Calculated properties

When KPb4B3N6 (space group Im-3m) is calculated with DFT (r2SCAN), the E_f is -0.08 eV per atom.

When Sr2LaCu3O6 (space group Pmma) is calculated with hybrid DFT (HSE06), the E_f is -1.95 eV per atom.

When Al1 Bi1 Si2 (space group C2/m, No. 12) is calculated with r2SCAN+rVV10, the E_f is 0.09 eV per atom.

We ran DFT (r2SCAN) on the U-Co-Ga-Al compound U4Co4GaAl (space group P2/m, No. 10) and found that its E_f is -0.27 eV per atom.

When the Mg-Co-Pt compound MgCoPt2 (space group P4/mmm, No. 123) is calculated with DFT (PBEsol), the E_f is -0.40 eV per atom.

We ran r2SCAN+U on the lithium copper vanadium fluoride LiCuVF7 (space group C2/c, No. 15) and found that its E_f is -2.69 eV per atom.

We ran HSE06+D3 on C6ON4Se4 (space group Cm) and found that its E_f is 0.40 eV per atom.

We ran r2SCAN+U on LuCuO3 (space group P21212) and found that its E_f is -2.26 eV per atom.

We ran r2SCAN+U+rVV10 on Co2 In2 O10 Te1 Zr1 (space group P2_1, No. 4) and found that its E_f is -1.85 eV per atom.

We ran DFT (r2SCAN) on Cu2Zr2O5 (space group P-1) and found that its E_f is -2.49 eV per atom.

We ran r2SCAN+rVV10 on the hafnium molybdenum arsenide Hf3MoAs6 (space group Pmc2_1, No. 26) and found that its E_f is -0.74 eV per atom.

When the lanthanum molybdenum oxide La2MoO6 (space group P2_1/c, No. 14) is calculated with DFT (r2SCAN), the E_f is -3.08 eV per atom.

We ran DFT (r2SCAN) on the chromium carbide Cr6C (space group C2/m, No. 12) and found that its E_f is 0.22 eV per atom.

When BiCrGeO5 (space group C2/c) is calculated with r2SCAN+U+rVV10, the E_f is -1.89 eV per atom.

We ran DFT (PBEsol) on Ti2Co2NiCuInSn (space group Pmm2) and found that its E_f is -0.32 eV per atom.

When the sodium copper manganese selenide NaCuMn3Se4 (space group P-43m, No. 215) is calculated with DFT (r2SCAN), the E_f is -0.86 eV per atom.

We ran DFT (PBEsol) on the titanium iron germanide Ti3Fe4Ge6 (space group P2_1/m, No. 11) and found that its E_f is -0.34 eV per atom.

When K3BaY3Te7 (space group P3m1) is calculated with DFT (r2SCAN), the E_f is -1.68 eV per atom.

When triiron tetraselenide (space group C2/m, No. 12) is calculated with DFT (r2SCAN), the E_f is -0.33 eV per atom. In experiments on Fe3Se4 (C2/m), the formation enthalpy is -50.7 kcal/mol (298 K).

When the strontium vanadium antimonide Sr3VSb3 (space group Cmce, No. 64) is calculated with hybrid DFT (HSE06), the E_f is -0.95 eV per atom.

We ran DFT (r2SCAN) on the titanium ruthenium germanide Ti4RuGe (space group P2_1/m, No. 11) and found that its E_f is -0.47 eV per atom.

When the thallium copper titanium sulfide TlCu3Ti2S5 (space group Cmcm, No. 63) is calculated with DFT (r2SCAN), the E_f is -0.88 eV per atom.

We ran DFT (r2SCAN) on the lanthanum scandium nitride LaSc2N3 (space group P2_1/m, No. 11) and found that its E_f is -1.88 eV per atom.

When the iron gallium oxide Fe3Ga5O12 (space group Pm, No. 6) is calculated with DFT (r2SCAN), the E_f is -1.90 eV per atom.

When the europium titanium chromium arsenide EuTiCr3As5 (space group P6_3mc, No. 186) is calculated with DFT (r2SCAN), the E_f is -0.71 eV per atom.

We ran DFT (r2SCAN) on the copper scandium oxide Cu5ScO4 (space group P2_1/c, No. 14) and found that its E_f is -1.28 eV per atom.

When Sr2SeO5 (space group Pnma) (no spin) is calculated with DFT (r2SCAN), the E_f is -2.06 eV per atom.

When MgFe4V2O12 (space group Cm) is calculated with r2SCAN+U, the E_f is -1.99 eV per atom.

When the cesium magnesium manganese antimonide CsMgMnSb2 (space group P4_2/mmc, No. 131) is calculated with DFT (r2SCAN), the E_f is -0.51 eV per atom.

When the lithium zirconium tantalum nitride Li2Zr2TaN5 (space group C2, No. 5) is calculated with DFT (r2SCAN), the E_f is -1.52 eV per atom.

When Ag1 Cu2 O4 Sb1 (space group Cc, No. 9) (non-spin-polarized) is calculated with r2SCAN+rVV10, the E_f is -0.86 eV per atom.

When Ge2 La2 N5 V1 (space group P2_12_12_1, No. 19) is calculated with DFT (r2SCAN), the E_f is -1.01 eV per atom.